Calculated properties

PET-OMat-S (machine-learned potential) predicts that FeMo2 (P-3m1, trigonal) (P-3m1 chemical order, 67% hetero-pairs) has a volume of 14 Å³ per atom.

PBE predicts that Au4ZrS4 (I-42m, tetragonal) has a volume of 23 Å³ per atom.

MACE-MPA-0 (machine-learned potential) predicts that TaNbO5 (P2/m, monoclinic) has a volume of 18 Å³ per atom.

PET-OMat-S+D3(BJ) (machine-learned potential) predicts that ordered SnS0.6Se1.4 (Cm, monoclinic) (biaxial ε∥ = +2.4%, (010) plane) has a volume of 26 Å³ per atom.